Calculated properties

Q: What does r2SCAN+rVV10 with HSE06 band edges give for a selenium vacancy (V_Se) in 3R-MoSeS?
A: The emission FWHM at room temperature for hole capture in charge state -1 is 0.17 eV.

Task: estimate the HSE06 result for platinum in an interstitial position (Ptᵢ) in 3C-SiC (remark: further charges may be stable).
Answer: emission FWHM at room temperature for hole capture in charge state 0 0.38 eV

Q: What does r2SCAN with HSE06 band edges give for a gallium-on-germanium antisite (Ga_Ge) in Na₂Ga₂GeO₆ (#12) (remark: further charges may be stable)?
A: The photoluminescence linewidth at room temperature for recombination of a conduction-band electron with the defect in charge state 0 is 0.72 eV.

Task: estimate the r2SCAN+rVV10 with HSE06 band edges result for a bromine substitutional on tellurium (Br_Te) in CaTe₂ (#205).
Answer: photoluminescence linewidth at room temperature for recombination of a conduction-band electron with the defect in charge state 0 0.33 eV